Calculated properties

Q: What does ωB97X-D3(BJ) give for gaseous TaCl2(OMe)⁻ (doublet, anion of: dichloro(methoxo)tantalum)?
A: The zero-point vibrational energy is 1.165 eV and the highest vibrational frequency in the harmonic approximation is 3075 1/cm.

Q: What does HSE06 ΔSCF on r²SCAN+rVV10 geometries give for a surface O atom (bonded to Hf, and to C of the adsorbate; level with the adsorbate-free surface's top heavy atom) beside intact adsorbed acetylacetone (enol) on hydroxylated monoclinic HfO$_2$($\bar{1}$11) surface (2.3 terminal OH/nm², 2.3 bridging OH/nm²) (coverage 0.76 per nm²) (remark: its lab check passed, but had no case like this; at best metastable, as a reacted form is lower; a bond of the surface opens)?
A: The O 1s core-level binding energy (CLBE, from the surface's pre-adsorption vacuum level, aligned to one measured peak) is 535.78 eV and the O 1s core-level shift with respect to the substrate line is 0.58 eV.

Task: estimate the r²SCAN+rVV10 result for a single H atom interacting with a perfect free-standing graphene monolayer (remark: r2SCAN+rVV10 missed the one such barrier measured).
Answer: transition-state energy for permeation relative to the free atom 3.37 eV and energy relative to ½ H2 (at the transition state for passing through) 5.70 eV

Task: estimate the optB88-vdW//rev-vdW-DF2 result for the AlH(CH$_3$)$_2$* + TaI$_5$* → AlH(CH$_3$)$_2$I* + TaI$_4$* step on the (110) surface of Al$_3$Ta with Al termination (remark: the same calculation in rev-vdW-DF2 missed its lab check; only an estimate, as no saddle converged).
Answer: E$_{TS}$ − E$_{IS}$, with the reactants adsorbed separately as the initial state 0.61 eV